Relaxed structures from a DFT study of interstitial Na at the Cd core of the Frank partial of interstitial type in CdTe (F-43m)

They can include metastable forms and reference structures, such as a clean host or a free molecule. Learned potentials proposed many of the starting structures, and made any amorphous part.

The defect in the dipole's cell (Cd312NaTe312, charge +2, net moment 1 μB), relaxed in r2SCAN:
625
Lattice="24.1519 -24.6526 0.0031 23.9229 24.6526 -0.1369 0 0 18.5481" pbc="T T T"
Te 33.372 -8.517 -0.054
Cd 39.02 -4.906 -0.067
Te 28.107 -4.258 -0.051
Te 30.872 -0.522 -0.074
Te 25.323 3.313 -0.064
Cd 28.04 4.237 -0.072
Cd 35.866 5.211 -0.114
Te 19.875 7.132 -0.065
Te 28.058 7.093 -0.092
Cd 22.6 8.001 -0.079
Cd 30.721 8.142 -0.106
Cd 38.503 9.321 -0.13
Te 22.689 10.854 -0.092
Te 14.651 11.625 -0.055
Cd 25.382 11.788 -0.106
Cd 17.429 12.169 -0.078
Te 27.927 -15.625 -0.032
Cd 30.619 -14.784 -0.026
Te 14.696 -12.501 0.01
Te 30.633 -11.963 -0.033
Te 22.638 -11.831 -0.03
Cd 33.401 -11.385 -0.039
Cd 17.265 -11.246 -0.012
Cd 25.304 -10.856 -0.035
Te 17.372 -8.404 -0.011
Cd 12.067 -8.157 0.019
Cd 36.173 -8.084 -0.007
Te 25.339 -8.015 -0.039
Cd 19.948 -7.162 -0.029
Cd 28.033 -7.11 -0.032
Te 12.239 -5.331 0.045
Te 36.155 -5.172 0.021
Cd 6.777 -5.098 0.012
Te 19.982 -4.303 -0.029
Cd 30.827 -3.397 0.015
Cd 22.652 -3.305 -0.041
Te 6.724 -2.28 0
Cd 4.067 -1.389 -0.005
Te 22.645 -0.449 -0.048
Cd 17.071 0.304 -0.036
Cd 25.363 0.463 -0.049
Te 17.028 3.319 0.016
Te 33.549 3.451 -0.036
Cd 19.754 4.246 -0.041
Te 11.865 8.553 0.019
Cd 14.706 8.748 -0.036
Cd 11.829 5.793 0.292
Cd 37.001 -0.253 0.665
Cd 37.943 2.077 1.732
Te 8.063 1.559 2.006
Cd 13.689 -1.024 2.09
Te 40.65 1.416 2.15
Cd 45.512 2.393 2.135
Te 40.283 -5.849 2.245
Te 16.019 -4.675 2.236
Te 43.148 -2.382 2.154
Cd 40.563 -1.369 2.248
Cd 8.077 -1.238 2.224
Te 34.678 -1.021 2.225
Cd 5.358 2.388 2.179
Te 12.867 4.108 2.234
Te 37.428 4.723 2.208
Cd 40.051 5.831 2.163
Te 23.973 7.072 2.239
Te 32.097 7.241 2.227
Cd 26.675 8.016 2.224
Cd 34.542 8.749 2.203
Te 26.743 10.865 2.21
Te 18.654 11.071 2.244
Te 34.686 11.583 2.198
Cd 21.388 11.846 2.227
Cd 29.403 11.905 2.201
Te 21.429 14.687 2.211
Te 29.471 14.757 2.188
Cd 24.123 15.59 2.199
Cd 16.111 15.971 2.236
Cd 32.058 15.969 2.178
Te 24.124 18.424 2.18
Cd 26.778 19.416 2.18
Cd 18.895 19.462 2.191
Cd 24.134 23.221 2.168
Te 24.214 -23.264 2.271
Te 21.381 -19.453 2.295
Cd 24.011 -18.434 2.291
Te 16.043 -16.023 2.315
Te 31.924 -15.764 2.282
Te 23.96 -15.61 2.29
Cd 18.644 -14.877 2.304
Cd 26.617 -14.653 2.283
Te 34.691 -12.372 2.305
Te 18.671 -12.052 2.304
Te 26.623 -11.824 2.285
Cd 13.302 -11.733 2.338
Cd 29.32 -10.973 2.284
Cd 21.283 -10.919 2.292
Te 37.457 -9.109 2.305
Te 21.322 -8.075 2.289
Te 29.341 -8.134 2.277
Cd 15.958 -7.531 2.278
Cd 32.086 -7.456 2.272
Cd 23.986 -7.08 2.285
Te 8.239 -5.854 2.301
Te 32.083 -4.577 2.281
Te 24.041 -4.23 2.274
Cd 34.833 -3.95 2.325
Cd 18.576 -3.399 2.292
Cd 26.736 -3.309 2.273
Te 2.846 -2.402 2.322
Te 18.525 -0.514 2.288
Te 26.785 -0.457 2.265
Cd 21.226 0.467 2.267
Cd 29.505 0.455 2.274
Te 21.178 3.329 2.274
Te 29.449 3.314 2.255
Cd 23.913 4.22 2.259
Cd 32.115 4.357 2.261
Cd 15.657 4.576 2.259
Te 5.044 5.201 2.269
Cd 7.695 6.079 2.275
Te 15.849 7.498 2.272
Cd 18.601 8.207 2.254
Cd 13.351 12.669 2.273
Te 13.439 -8.897 2.361
Cd 10.815 -4.593 2.357
Te 10.889 -1.754 2.443
Cd 10.537 9.45 2.371
Cd 37.069 0.22 3.797
Te 38.91 -1.999 4.427
Cd 11.782 5.458 4.447
Cd 38.914 -4.808 4.498
Cd 44.407 -1.439 4.488
Te 3.992 1.441 4.487
Te 44.375 1.368 4.5
Cd 41.775 2.34 4.545
Cd 8.961 2.355 4.537
Te 33.586 3.36 4.549
Te 41.414 5.107 4.514
Te 28.047 7.095 4.548
Te 35.963 7.965 4.504
Cd 30.706 8.144 4.543
Cd 38.509 9.291 4.499
Te 22.698 10.851 4.54
Te 30.766 11.01 4.527
Cd 25.39 11.791 4.529
Cd 33.289 12.371 4.516
Te 25.45 14.635 4.511
Cd 28.11 15.646 4.505
Cd 20.141 15.674 4.53
Te 20.159 18.499 4.516
Te 28.127 18.485 4.486
Cd 22.848 19.399 4.504
Te 22.876 22.228 4.488
Cd 25.493 -22.246 4.561
Te 25.294 -19.422 4.605
Cd 20.111 -18.506 4.631
Cd 27.935 -18.454 4.594
Te 20.027 -15.702 4.627
Te 27.92 -15.634 4.598
Cd 30.606 -14.787 4.582
Cd 22.657 -14.649 4.615
Te 14.71 -12.526 4.642
Te 30.627 -11.966 4.599
Te 22.644 -11.82 4.614
Cd 33.388 -11.353 4.624
Cd 17.263 -11.227 4.615
Cd 25.311 -10.85 4.608
Te 33.357 -8.505 4.601
Te 17.353 -8.382 4.597
Te 25.348 -8.011 4.603
Cd 36.136 -8.002 4.602
Cd 19.943 -7.176 4.609
Cd 28.045 -7.11 4.601
Cd 6.819 -5.072 4.601
Te 36.092 -5.119 4.602
Te 19.989 -4.316 4.593
Te 28.107 -4.258 4.593
Cd 14.704 -3.924 4.627
Cd 30.834 -3.42 4.598
Cd 22.656 -3.307 4.591
Te 6.854 -2.242 4.567
Cd 4.176 -1.374 4.599
Te 22.651 -0.452 4.578
Te 30.917 -0.533 4.587
Cd 17.118 0.402 4.614
Cd 33.632 0.436 4.64
Cd 25.366 0.459 4.581
Te 25.326 3.31 4.578
Te 16.98 3.358 4.576
Cd 19.734 4.243 4.582
Cd 28.038 4.241 4.572
Cd 35.897 5.117 4.567
Te 8.973 5.161 4.601
Te 19.875 7.128 4.572
Cd 22.601 7.997 4.558
Te 11.846 8.307 4.625
Cd 14.655 8.711 4.579
Te 14.614 11.583 4.597
Cd 17.393 12.14 4.564
Te 17.39 14.983 4.562
Te 9.509 -9.449 4.652
Cd 12.04 -8.097 4.677
Te 12.147 -5.265 4.75
Te 14.594 -1.066 4.68
Te 11.705 1.756 4.927
Cd 11.553 -1.103 5.074
Cd 37.583 1.972 5.816
Cd 40.49 -1.326 6.652
Te 40.228 -5.782 6.818
Cd 42.997 -5.177 6.817
Te 43.069 -2.359 6.794
Te 7.663 1.399 6.804
Te 40.316 1.444 6.764
Cd 45.563 2.385 6.839
Cd 39.983 5.798 6.833
Te 32.104 7.197 6.847
Cd 34.532 8.73 6.805
Te 34.687 11.563 6.826
Cd 29.395 11.914 6.842
Te 21.442 14.673 6.836
Te 29.46 14.763 6.833
Cd 24.133 15.586 6.829
Cd 32.04 15.985 6.838
Te 24.152 18.421 6.811
Cd 26.807 19.419 6.803
Cd 24.204 23.249 6.757
Te 24.28 -23.238 6.922
Te 29.201 -19.403 6.927
Cd 24.026 -18.434 6.929
Te 31.911 -15.715 6.915
Te 23.972 -15.61 6.932
Cd 18.62 -14.88 6.938
Cd 26.633 -14.656 6.924
Te 34.701 -12.409 6.921
Te 18.655 -12.052 6.938
Te 26.633 -11.825 6.924
Cd 29.331 -10.969 6.919
Cd 21.272 -10.923 6.934
Te 37.433 -9.066 6.917
Te 21.318 -8.077 6.929
Te 29.353 -8.128 6.916
Cd 15.984 -7.596 6.943
Cd 32.091 -7.404 6.916
Cd 23.985 -7.079 6.921
Te 16.104 -4.746 6.926
Te 32.111 -4.534 6.907
Te 24.032 -4.23 6.916
Cd 34.883 -3.927 6.928
Cd 18.619 -3.383 6.911
Cd 26.732 -3.312 6.912
Te 2.905 -2.396 6.906
Te 34.791 -0.987 6.931
Te 18.566 -0.506 6.91
Te 26.773 -0.46 6.905
Cd 29.494 0.441 6.899
Cd 21.253 0.473 6.898
Cd 5.057 2.44 6.888
Te 21.165 3.334 6.902
Te 29.46 3.304 6.881
Cd 23.899 4.223 6.889
Cd 32.15 4.298 6.868
Te 37.409 4.57 6.895
Cd 7.712 6.143 6.908
Te 23.972 7.074 6.878
Te 15.824 7.477 6.91
Cd 26.671 8.021 6.866
Cd 18.596 8.193 6.891
Cd 10.545 9.393 6.915
Te 26.738 10.869 6.852
Te 18.653 11.054 6.875
Cd 21.389 11.832 6.857
Cd 13.345 12.711 6.911
Cd 16.083 16.033 6.859
Te 21.401 -19.461 6.952
Te 16.022 -16.05 6.961
Cd 13.301 -11.754 6.952
Te 13.449 -8.923 6.971
Te 8.176 -5.839 6.959
Cd 8.087 -1.41 6.958
Cd 15.913 4.522 6.968
Cd 10.707 -4.515 7.089
Te 12.984 4.708 7.098
Te 10.763 -1.742 7.599
Te 12.01 2.125 7.635
Cd 37.137 0.089 8.108
Te 14.55 -0.911 8.816
Cd 9.22 2.521 8.8
Cd 44.488 -1.396 9.026
Cd 38.904 -4.809 9.118
Te 39.034 -1.979 9.132
Te 44.207 1.39 9.122
Te 35.949 7.998 9.131
Cd 38.504 9.319 9.135
Cd 20.166 15.679 9.148
Te 20.175 18.503 9.106
Te 28.088 18.475 9.143
Cd 22.858 19.415 9.116
Te 22.937 22.246 9.073
Cd 27.929 -18.435 9.25
Te 27.931 -15.617 9.25
Cd 30.622 -14.77 9.249
Cd 22.636 -14.669 9.247
Te 30.64 -11.949 9.242
Te 22.64 -11.836 9.248
Cd 33.408 -11.363 9.238
Cd 25.306 -10.858 9.241
Te 33.372 -8.5 9.229
Te 25.349 -8.016 9.238
Cd 36.142 -7.964 9.229
Cd 19.945 -7.164 9.248
Cd 28.046 -7.114 9.233
Te 19.979 -4.304 9.247
Te 28.11 -4.263 9.23
Cd 14.68 -3.754 9.157
Cd 30.833 -3.413 9.211
Cd 22.649 -3.306 9.236
Te 30.866 -0.533 9.247
Te 22.643 -0.45 9.227
Cd 17.07 0.303 9.238
Cd 33.584 0.342 9.214
Cd 25.363 0.46 9.226
Te 3.922 1.429 9.247
Cd 41.531 2.245 9.155
Te 25.316 3.31 9.206
Te 33.572 3.327 9.182
Cd 19.753 4.244 9.234
Cd 28.029 4.237 9.188
Te 41.391 5.041 9.155
Cd 35.805 5.19 9.205
Te 9.062 5.262 9.214
Te 19.875 7.128 9.21
Te 28.054 7.093 9.179
Cd 22.598 8 9.195
Cd 30.716 8.141 9.157
Cd 14.706 8.751 9.238
Te 22.69 10.853 9.182
Te 30.77 11.005 9.155
Te 14.653 11.628 9.216
Cd 25.38 11.79 9.169
Cd 17.431 12.169 9.19
Cd 33.309 12.334 9.163
Te 25.433 14.634 9.158
Te 17.41 15.008 9.156
Cd 28.091 15.638 9.151
Cd 25.446 -22.227 9.285
Te 25.289 -19.407 9.26
Cd 20.088 -18.535 9.27
Te 20.003 -15.727 9.256
Te 14.69 -12.504 9.285
Cd 17.261 -11.249 9.265
Te 9.52 -9.48 9.283
Te 17.369 -8.406 9.265
Cd 12.066 -8.159 9.301
Te 12.237 -5.332 9.324
Cd 6.776 -5.094 9.29
Te 36.093 -5.066 9.264
Te 6.722 -2.277 9.277
Cd 4.063 -1.388 9.271
Te 17.027 3.317 9.29
Te 11.867 8.553 9.296
Cd 11.832 5.792 9.565
Cd 37.499 2.199 9.752
Cd 40.876 -1.345 11.298
Te 8.085 1.558 11.28
Te 40.279 -5.831 11.391
Te 43.353 -2.427 11.405
Cd 13.687 -1.027 11.364
Cd 32.1 4.343 11.444
Te 37.388 4.442 11.441
Cd 39.91 5.779 11.427
Cd 18.888 19.416 11.436
Cd 24.124 23.229 11.441
Te 37.462 -9.077 11.518
Cd 32.134 -7.375 11.543
Te 16.018 -4.682 11.511
Te 32.163 -4.486 11.528
Te 24.04 -4.235 11.549
Cd 34.894 -3.743 11.536
Cd 26.735 -3.311 11.546
Cd 8.075 -1.239 11.502
Cd 37.766 -0.573 11.528
Te 26.776 -0.459 11.547
Cd 21.22 0.468 11.539
Te 40.077 1.354 11.467
Cd 5.389 2.395 11.453
Cd 45.437 2.379 11.459
Te 21.177 3.329 11.549
Te 29.433 3.312 11.51
Te 12.87 4.109 11.509
Cd 23.912 4.221 11.533
Cd 15.659 4.576 11.533
Te 5.061 5.207 11.544
Cd 7.709 6.092 11.549
Te 23.971 7.073 11.513
Te 32.104 7.226 11.473
Te 15.852 7.498 11.545
Cd 26.672 8.017 11.496
Cd 18.604 8.207 11.528
Cd 34.581 8.687 11.505
Te 26.739 10.866 11.485
Te 18.657 11.071 11.513
Te 34.701 11.53 11.482
Cd 21.39 11.849 11.501
Cd 29.399 11.905 11.474
Cd 13.356 12.694 11.534
Te 21.428 14.69 11.48
Te 29.467 14.757 11.464
Cd 24.12 15.6 11.473
Cd 16.12 15.984 11.48
Cd 32.051 15.975 11.46
Te 24.112 18.437 11.455
Cd 26.769 19.421 11.457
Te 24.149 -23.258 11.564
Te 21.38 -19.46 11.596
Cd 24.009 -18.425 11.578
Te 16.003 -16.07 11.585
Te 31.934 -15.751 11.554
Te 23.959 -15.602 11.571
Cd 18.609 -14.908 11.576
Cd 26.618 -14.638 11.561
Te 34.699 -12.353 11.583
Te 18.659 -12.078 11.577
Te 26.642 -11.806 11.561
Cd 13.299 -11.747 11.619
Cd 21.27 -10.933 11.564
Cd 29.34 -10.936 11.556
Te 13.439 -8.911 11.638
Te 21.32 -8.087 11.562
Te 29.387 -8.093 11.551
Cd 15.956 -7.538 11.555
Cd 23.983 -7.085 11.555
Te 8.236 -5.85 11.58
Cd 10.814 -4.594 11.635
Cd 18.573 -3.401 11.567
Te 2.835 -2.396 11.597
Te 34.964 -0.788 11.583
Te 18.521 -0.516 11.563
Cd 29.492 0.453 11.572
Cd 10.546 9.467 11.647
Te 10.887 -1.756 11.722
Te 39.204 -2.005 13.632
Cd 39.09 -4.814 13.712
Te 4.007 1.442 13.747
Cd 11.79 5.463 13.722
Cd 25.517 -22.24 13.804
Cd 36.204 -8.017 13.836
Te 36.19 -5.072 13.809
Cd 30.836 -3.367 13.79
Te 6.842 -2.238 13.842
Cd 44.429 -1.383 13.808
Te 44.111 1.399 13.751
Cd 41.425 2.284 13.813
Cd 8.978 2.36 13.811
Te 33.469 3.428 13.793
Cd 28.043 4.246 13.841
Cd 35.87 4.94 13.825
Te 41.315 5.071 13.77
Te 19.876 7.131 13.848
Te 28.05 7.098 13.817
Te 36.016 7.815 13.773
Cd 22.603 8 13.834
Cd 30.714 8.133 13.797
Cd 14.659 8.716 13.848
Cd 38.503 9.267 13.783
Te 22.696 10.855 13.816
Te 30.768 11.003 13.791
Cd 25.388 11.794 13.804
Cd 17.397 12.144 13.829
Cd 33.293 12.358 13.781
Te 25.443 14.64 13.786
Te 17.391 14.99 13.812
Cd 28.104 15.647 13.781
Cd 20.147 15.672 13.803
Te 20.146 18.499 13.785
Te 28.119 18.487 13.76
Cd 22.83 19.414 13.777
Te 22.879 22.247 13.775
Te 25.314 -19.418 13.874
Cd 20.028 -18.542 13.899
Cd 27.951 -18.439 13.865
Te 19.988 -15.731 13.9
Te 27.934 -15.619 13.869
Cd 30.62 -14.763 13.852
Cd 22.621 -14.666 13.888
Te 14.71 -12.55 13.917
Te 30.649 -11.938 13.869
Te 22.633 -11.834 13.886
Cd 33.408 -11.308 13.897
Cd 17.261 -11.241 13.889
Cd 25.301 -10.855 13.877
Te 9.511 -9.462 13.922
Te 17.352 -8.395 13.87
Te 33.401 -8.445 13.88
Te 25.349 -8.012 13.873
Cd 19.94 -7.183 13.88
Cd 28.045 -7.103 13.857
Cd 6.81 -5.068 13.876
Te 19.987 -4.322 13.866
Te 28.123 -4.249 13.865
Cd 14.704 -3.929 13.901
Cd 22.653 -3.31 13.863
Cd 4.161 -1.375 13.88
Te 22.64 -0.455 13.852
Te 30.97 -0.501 13.862
Cd 17.118 0.402 13.889
Cd 25.349 0.464 13.851
Cd 33.681 0.539 13.926
Te 25.328 3.314 13.85
Te 16.982 3.359 13.851
Cd 19.736 4.245 13.859
Te 8.981 5.166 13.874
Te 11.851 8.313 13.897
Te 14.618 11.59 13.855
Cd 12.04 -8.104 13.951
Te 12.148 -5.272 14.024
Te 14.596 -1.072 13.954
Te 11.719 1.76 14.208
Cd 11.558 -1.099 14.35
Na 37.154 -2.545 15.91
Cd 45.557 2.378 15.978
Cd 34.577 8.692 16.041
Te 24.272 -23.24 16.138
Te 40.246 -5.813 16.097
Cd 43.012 -5.193 16.107
Te 43.107 -2.373 16.088
Cd 40.572 -1.272 16.106
Cd 29.48 0.448 16.145
Te 7.673 1.399 16.071
Te 40.088 1.427 16.128
Cd 5.068 2.442 16.149
Cd 39.872 5.718 16.119
Te 32.103 7.231 16.118
Cd 26.677 8.019 16.14
Te 26.739 10.868 16.124
Te 18.649 11.062 16.148
Te 34.7 11.533 16.078
Cd 21.387 11.837 16.134
Cd 29.4 11.904 16.11
Te 21.434 14.68 16.118
Te 29.46 14.756 16.102
Cd 24.127 15.591 16.104
Cd 16.102 15.994 16.13
Cd 32.037 15.985 16.101
Te 24.138 18.427 16.081
Cd 26.797 19.418 16.079
Cd 24.186 23.246 16.068
Te 21.391 -19.466 16.187
Te 29.208 -19.401 16.197
Cd 24.015 -18.437 16.183
Te 15.991 -16.11 16.243
Te 31.913 -15.712 16.184
Te 23.963 -15.614 16.196
Cd 18.582 -14.912 16.215
Cd 26.625 -14.665 16.192
Te 34.703 -12.404 16.187
Te 18.646 -12.077 16.21
Cd 13.303 -11.763 16.224
Te 26.621 -11.833 16.194
Cd 29.32 -10.997 16.192
Cd 21.259 -10.936 16.204
Te 37.448 -9.082 16.179
Te 13.452 -8.931 16.241
Te 29.312 -8.151 16.188
Te 21.314 -8.087 16.2
Cd 15.985 -7.6 16.214
Cd 32.031 -7.459 16.196
Cd 23.979 -7.083 16.189
Te 8.174 -5.84 16.227
Cd 34.73 -4.852 16.196
Te 16.105 -4.75 16.2
Te 32.011 -4.542 16.176
Te 24.034 -4.232 16.186
Cd 18.619 -3.384 16.184
Cd 26.73 -3.305 16.179
Te 2.889 -2.396 16.188
Cd 8.087 -1.411 16.228
Te 18.564 -0.507 16.184
Te 26.765 -0.456 16.168
Te 35.231 -0.139 16.22
Cd 21.25 0.476 16.174
Te 21.17 3.336 16.177
Te 29.452 3.31 16.158
Cd 23.905 4.225 16.165
Cd 32.128 4.347 16.178
Te 37.336 4.385 16.176
Cd 15.915 4.525 16.242
Cd 7.718 6.146 16.18
Te 23.976 7.075 16.152
Te 15.826 7.481 16.181
Cd 18.597 8.2 16.165
Cd 10.546 9.395 16.185
Cd 13.351 12.69 16.177
Cd 10.706 -4.516 16.359
Te 12.986 4.713 16.375
Te 10.762 -1.744 16.871
Te 12.014 2.131 16.917
Cd 37.346 1.732 17.204
Te 14.552 -0.909 18.089
Cd 9.214 2.521 18.079
Te 44.355 1.38 18.319
Cd 41.718 2.269 18.25
Cd 14.681 -3.752 18.428
Te 39.062 -2.082 18.419
Cd 44.438 -1.418 18.391
Cd 33.526 0.517 18.401
Te 41.41 5.057 18.379
Te 35.944 8.032 18.415
Te 30.773 11.007 18.429
Cd 33.313 12.335 18.401
Te 25.433 14.631 18.427
Te 17.405 15.01 18.45
Cd 28.093 15.632 18.422
Cd 20.161 15.685 18.435
Te 20.168 18.509 18.41
Te 28.089 18.469 18.41
Cd 22.858 19.409 18.4
Te 22.903 22.237 18.374
Cd 25.44 -22.231 18.508
Te 25.28 -19.411 18.513
Cd 20.095 -18.519 18.51
Cd 27.922 -18.443 18.516
Te 20.011 -15.713 18.522
Cd 22.643 -14.662 18.515
Te 9.521 -9.478 18.541
Te 3.921 1.428 18.497
Te 9.059 5.261 18.49
